Computed values

Compound  Space group  Case  Functional  Shortest P–P distance [Å]  Shortest P–Co distance [Å]  Shortest P–Si distance [Å]  Shortest Co–Co distance [Å]  Shortest Co–Si distance [Å]  Shortest Si–Si distance [Å]
CoSi2  Fm-3m, no. 225  P randomly substituted for Si, 2.9 per 100 lattice sites, or 4% of the Si sites  PBEsol  2.78  2.21  2.62  3.48  2.27  2.59